Simulation summary

Formula & Symmetry & Functional & C44 [GPa] & Poisson's ratio (Hill) & Longitudinal sound velocity vl (polycrystalline) [km/s] & Transverse elastic wave velocity in the polycrystal [km/s] & Debye temperature from elastic wave velocities [K] \\
\hline
YGa2AlN4 & I-4 & SevenNet-l3i5 (machine-learned potential) & 83.44 & 0.333 & 6.720 & 3.359 & 476.9 \\
MoPt4Ni3 & I4/mmm & PET-OMat-S (machine-learned potential) & 109.9 & 0.325 & 4.680 & 2.385 & 331.4 \\